First-principles data

At the HSE06 on r2SCAN+rVV10 geometries level, a 5-layer stack of InSe in AbbA CaaC AbbA BccB CaaC stacking (stacking order: bottom → top, anions: uppercase) (remark: not checked against measurements) shows a difference in mean electrostatic potential at the atomic sites (layer 2 minus layer 1, counted from the bottom) of 14.1 mV, a difference in mean electrostatic potential at the atomic sites (layer 3 minus layer 2, counted from the bottom) of 1.3 mV, a difference in mean electrostatic potential at the atomic sites (layer 4 minus layer 3, counted from the bottom) of -0.3 mV and a difference in mean electrostatic potential at the atomic sites (layer 5 minus layer 4, counted from the bottom) of -13.4 mV.

According to DFT (LDA), a 6-layer stack of MoS2 in AbA BcB CaC AbA CaC BcB stacking (stacking order: bottom → top, anions: uppercase) (remark: not checked against measurements) has a difference in mean electrostatic potential at the atomic sites (layer 2 minus layer 1, counted from the bottom) of -69.0 mV, a difference in mean electrostatic potential at the atomic sites (layer 3 minus layer 2, counted from the bottom) of -83.1 mV, a difference in mean electrostatic potential at the atomic sites (layer 4 minus layer 3, counted from the bottom) of -80.0 mV, a difference in mean electrostatic potential at the atomic sites (layer 5 minus layer 4, counted from the bottom) of 80.6 mV and a difference in mean electrostatic potential at the atomic sites (layer 6 minus layer 5, counted from the bottom) of 69.0 mV.